DFT results

cubic Si (111)/trigonal SrMg$_2$As$_2$ (0001) heterojunction; r2SCAN+rVV10 with HSE06 band edges; valence offset (film less substrate): 0.288 eV; conduction offset (film less substrate): -0.455 eV
1L-PtSe$_2$/1L-MgPSe$_3$; r2SCAN+rVV10 with HSE06 band edges; electron barrier from the lower sheet into the upper: -0.507 eV
body-centered cubic Li (111)/hexagonal MoP (10$\bar{1}$1) interface; r2SCAN+rVV10; work of separation: 2.65 J/m²; shortest distance across: 2.36 Å; contact potential: -1.48 eV
calcium titanium oxide (Ca$_6$TiO$_8$) in #225; r2SCAN meta-GGA; bulk modulus: 115 GPa
CuAlP$_2$Se$_6$ bilayer; r2SCAN+rVV10 (remark: this method failed a lab check: work of separation); work of separation: 0.283 J/m²
tetragonal Ga$_2$AsP (100) [zincblende (110)]/orthorhombic SrSnO$_3$ (001) heterojunction; r2SCAN+rVV10 with HSE06 band edges; valence offset (film less substrate): 3.49 eV; conduction offset (film less substrate): 1.68 eV
TiSi$_2$ (021) [Cmcm]/rhombohedral LaAlO$_3$ (11$\bar{2}$0) interface; r2SCAN+rVV10 (remark: this method failed a lab check: work of separation); work of separation: 1.35 J/m²
In0.8125Ga0.1875P/AlAs on GaAs(001); HSE06 + SOC; electron barrier from the first layer into the second: 0.217 eV; hole barrier from the first layer into the second: 0.191 eV; theoretical first layer's gap: 1.56 eV; theoretical second layer's gap: 1.97 eV
hexagonal C (0001)/rhombohedral Al$_2$O$_3$ (0001) interface; r2SCAN+rVV10 (remark: this method failed a lab check: work of separation); work of separation: 0.504 J/m²
body-centered cubic W (110) deposited on cubic InAs (110); r2SCAN+rVV10 with HSE06 band edges (remark: this method failed a lab check: a barrier's change between two metals on one substrate); electron barrier: -0.675 eV; hole barrier: 0.966 eV
Hf$_2$N (dihafnium nitride) in #136; r2SCAN meta-GGA; net moment: 0.00 μB per atom
face-centered cubic Pt (111)/hexagonal Zr$_3$Al$_3$C$_5$ (0001) interface; r2SCAN+rVV10; work of separation: 4.38 J/m²; shortest distance across: 2.39 Å; contact potential: 3.06 eV
face-centered cubic Al (100) deposited on trigonal SrZn$_2$P$_2$ (10$\bar{1}$1); r2SCAN+rVV10 with HSE06 band edges (remark: this method failed a lab check: a barrier's change between two metals on one substrate); electron barrier: 0.986 eV; hole barrier: 0.460 eV
B2 TmTl (100)/tetragonal AgIn$_5$Se$_8$ (001) interface; r2SCAN+rVV10; shortest distance across: 2.71 Å; interface dipole: -1.85 eV
1L-MgCl$_2$/1L-BiITe; r2SCAN+rVV10 with HSE06 band edges; electron barrier from the lower sheet into the upper: 2.84 eV
amorphous Al0.8La0.2O1.5 on GaN; r2SCAN with hybrid band edges (remark: a learned potential made the glass); hole barrier: 1.23 eV
GaGeTe on MoSi2N4; r2SCAN+rVV10 with HSE06 band edges (remark: this method failed a lab check: barrier for holes); hole barrier from the lower sheet into the upper: -0.634 eV
cubic Sc$_3$InN (100)/tetragonal TlAlF$_4$ (001) interface; r2SCAN+rVV10; shortest distance across: 3.09 Å; interface dipole: 0.367 eV
KBr (001)–Cu (111) interface; r2SCAN+rVV10; spacing: 2.95 Å
BaTe$_2$ (barium ditelluride) in #140; r2SCAN meta-GGA; energy of formation: -1.43 eV per atom
cubic GaSb (110)/tetragonal PbTiO$_3$ (100) heterojunction; r2SCAN+rVV10 with HSE06 band edges; valence offset (film less substrate): 2.14 eV; conduction offset (film less substrate): -0.101 eV
MoSe2 on GaSe; r2SCAN+rVV10 with HSE06 band edges (remark: this method failed a lab check: barrier for holes); hole barrier from the lower sheet into the upper: -0.726 eV
L21 AlHfCu$_2$; r2SCAN meta-GGA; volume: 14.6 Å³ per atom
C11b TaNi$_2$ (110)/cubic HoTl (110) interface, lattice match 4; r2SCAN+rVV10; work of separation: 2.95 J/m²; shortest distance across: 2.62 Å; contact potential: 1.01 eV
orthorhombic GeSe (001)/monoclinic SrNb$_2$O$_6$ (010) heterojunction; r2SCAN+rVV10 with HSE06 band edges; valence offset (film less substrate): 3.25 eV; conduction offset (film less substrate): 0.0685 eV
hexagonal YCu$_5$ (10$\bar{1}$0)/tetragonal Hf$_2$Ge (101) interface; r2SCAN+rVV10; work of separation: 3.18 J/m²; shortest distance across: 2.41 Å; contact potential: 0.808 eV
cubic ScSb (100) deposited on tetragonal AgAlSe$_2$ (110); r2SCAN+rVV10 with HSE06 band edges (remark: this method failed a lab check: a barrier's change between two metals on one substrate); electron barrier: 0.733 eV; hole barrier: 1.58 eV
Fm-3m LaSe(100) on I4/mmm Ba2ZrO4(001); r2SCAN+rVV10 (remark: this method failed a lab check: work of separation); work of separation: 1.25 J/m²
hexagonal Tc (0001) deposited on wurtzite-derived Zn$_2$PN$_3$ (100); r2SCAN+rVV10 with HSE06 band edges (remark: this method failed a lab check: a barrier's change between two metals on one substrate); electron barrier: 2.12 eV; hole barrier: 2.09 eV
pyrochlore-type La$_2$Zr$_2$O$_7$ (110)/cubic CdTe (110) interface; r2SCAN+rVV10; work of separation: 0.428 J/m²; shortest distance across: 2.18 Å; interface dipole: -1.04 eV
TiN on Ga$_2$AsSb (110); r2SCAN with HSE06 band edges (remark: this method failed a lab check: a barrier's change between two contacts on one III–V crystal; this method failed a lab check: a barrier's change between two nitrides or other such compounds on Si or Ge); electron barrier: 0.00580 eV; hole barrier: 0.406 eV
junction between Al$_x$Ga$_{1-x}$N (x = 0.1875) and Al$_x$Ga$_{1-x}$N (x = 0.8125) (substrate: Al$_{0.1875}$Ga$_{0.8125}$N(10$\bar{1}$0)); HSE06 + SOC (remark: this method failed a lab check: barrier for holes); hole barrier from the first layer into the second: 0.419 eV